DFT results

When La3Zn8Al3 in #71 is calculated with r2SCAN, the incompressibility is 73 GPa.
When InAl2CrS6 in #15 is calculated with r2SCAN, the mean Bader atomic volume of indium is 14.9 Å^3, the mean Bader atomic volume of aluminum is 5.3 Å^3, the mean Bader atomic volume of chromium is 10.1 Å^3 and the mean Bader atomic volume of sulfur is 27.7 Å^3.